| crystal | space group | method | real part of the dielectric function at 633 nm | imaginary part of the dielectric function at 633 nm |
|---|---|---|---|---|
| BaPtSn | C2/m | DFT (r2SCAN) | 0.29 | 11 |
| Sc$_{5}$CuZn$_{4}$ | No. 123 | DFT (r2SCAN) | 1.1 | 15 |
| MoRhPd$_{2}$ | No. 99 | DFT (r2SCAN) | -11 | 34 |
| theta-Ni2Si | P63/mmc | DFT (r2SCAN) | -2.5 | 14 |